Simulation summary

Calculations on the (103) surface plane of ScTi$_{2}$N$_{3}$ (Immm) with r2SCAN meta-GGA yield a specific surface energy of 1.4 J/m^2. With r2SCAN meta-GGA, we obtain for the (100) surface plane of CdSiN$_{2}$ (Pna2$_{1}$) a specific surface energy of 1.7 J/m^2. With r2SCAN meta-GGA, we obtain for the (11$\bar{2}$) surface plane of YMoB$_{3}$ (P2$_{1}$/m) a specific surface energy of 2.2 J/m^2. Calculations on the (100) surface plane of WMoB (Fmmm) with DFT (PBEsol) yield a specific surface energy of 3.3 J/m^2.